DFT results

At the PBEsol on HSE06 geometries level, a substitutional copper dopant in germanium (lattice parameters fixed at measured values, defect charge 0, total spin 1/2, approximate point group Cs) (remark: probably depends on the cell's size; sensitive to the k-mesh) shows a net spin magnetization summed over all Cu sites of 0.10 electrons and a net spin magnetization summed over all Ge sites of 0.90 electrons.